r2SCAN predicts that Mg on Ru's site in amorphous Ru70Ta30 (mean over sites) (remark: this method missed its lab check; a learned potential made the glass; only 1 site gave a value; sites were chosen for an easy hop of the host's atom) has an activation energy of the vacancy hop relative to Ru's own (barrier difference less binding) of -0.89 eV.
RPBE on r2SCAN geometries gives Zr_Ru in a-Ru₅₀Ti₅₀ (averaged over sites) (remark: the same calculation in r2SCAN missed its lab check; a learned potential made the glass; only 1 site gave a value; sites were chosen for an easy hop of the host's atom) an activation energy of the vacancy hop relative to Ru's own (barrier difference less binding) of -0.41 eV.